LAK gives YPt₂Al (space group #194) a density of electronic states g(E) within roughly 0.2 eV on either side of the Fermi level of 0.493 states/eV per atom. DFT (r2SCAN) gives Ru₂GeZn (space group #123) a bulk resistivity at room temperature of 17 uOhm cm. PBEsol on HSE06 bands + SOC predicts that Sc₂InAlN₄ (space group #6) (+1.5% biaxial strain in the (010) plane) has an electron mobility (directional average, 300 K) of 449.8 cm²/Vs, an electron mobility μn (avg. in strained plane, T = 300 K) of 393.6 cm²/Vs and an electron drift mobility at 300 K, perpendicular to the strain plane of 562.0 cm²/Vs. DFT (r2SCAN) gives BaSrMgTe₃ (space group #63) a static dielectric constant κ of 11. HSE06+D3 predicts that GaCl2I (space group C2/m) (at 3 GPa) (remark: without LO-TO splitting) has a highest Γ-point phonon frequency of 426 cm-1. vdW-DF3-opt2 gives BeHgS₂ (space group #115) (remark: without LO-TO splitting) a highest Γ-point phonon frequency of 528 cm-1. PBEsol+SOC predicts that TiAgZn₂ (space group #225) has a calculated band-gap energy of 0.0 eV. DFT (r2SCAN) gives CaZnGa₂Si (space group #44) a ρ_calc of 4.799 g/cc, an average distance from each atom to its closest neighbor of 2.620 Å, a unit cell dimension a of 4.184 Å, a b lattice parameter of 4.371 Å, a lattice constant c of 10.33 Å and a mean bond length between the Zn site and its 4 nearest neighbours of 2.548 Å. WC gives LiYSe2 (space group R-3m) (on the lattice of LiYS2) a calculated band-gap energy of 0.7 eV. r²SCAN+rVV10 gives RbNaLiSb (space group #160) a calculated direct band gap of 0.448 eV. rev-vdW-DF2 predicts that magnesium metagermanate (space group #11) has a shortest interatomic distance involving Mg of 1.978 Å. HISS+SOC predicts that CaCdSi (space group #129) has a density of electronic states g(E) within roughly 0.4 eV on either side of the Fermi level of 0.117 states/eV per atom. SevenNet-0 (machine-learned potential) predicts that bismuth niobate (space group #88) has a formation energy per atom of -2.1 eV atom⁻¹. OFR2 predicts that ZnAg₂TiS₄ (space group #82) has a CBM effective mass of 0.84 m0. DFT (r2SCAN) gives La₂Pd₂GeAs (space group #187) (at 2 GPa) a density of electronic states g(E) within roughly 0.2 eV on either side of the Fermi level of 0.537 states/eV per atom. MS2 predicts that PbNb2GaSb2 (space group P-4m2) has a density of electronic states g(E) within roughly 0.2 eV on either side of the Fermi level of 0.401 states/eV per atom. hybrid DFT (HSE06) gives NbNi2Al (space group P4/mmm) a formation energy per atom of -0.4 eV atom⁻¹. hybrid DFT (HSE06) gives L12 Pt3Ag (space group Pm-3m) a formation energy per atom of 0.0 eV atom⁻¹. DFT (r2SCAN) predicts that WNi2 (space group Immm) has a volume per atom of 12 Å³/atom. LDA (VWN) gives InGaAl2N4 (space group R-3m) a calculated band-gap energy of 1.9 eV. PET-OMAD-S (machine-learned potential) gives BePbSb₂ (space group #122) (+1% biaxial strain in the (100) plane) an E(ε) − E(0) of 1.002 meV per atom and an average in-plane normal stress (+ tensile, − compressive) of 0.555 GPa. HISS gives Sc4HfTiIn6 (space group I4/mmm) a calculated band-gap energy of 0.0 eV. HISS gives Ni2AuZn3 (space group P4/mmm) (remark: without LO-TO splitting) a highest Γ-point phonon frequency of 243 cm-1. DFT (PBEsol) gives Y₂TeSeF₂ (space group #12) (remark: doubtful) an ε∞ (isotropic average) of 7.011 and a static refractive index n(0) averaged over directions of 2.648.